1. RbKTiCl<sub>6</sub> (space group F-43m, No. 216): GGA-PBEsol (remark: doubtful: the cell and its end members may not have kept one structure) energy of mixing ΔE<sub>mix</sub> (reference states: K<sub>2</sub>TiCl<sub>6</sub> and Rb<sub>2</sub>TiCl<sub>6</sub>, both in space group Fm-3m) 0.812 meV/atom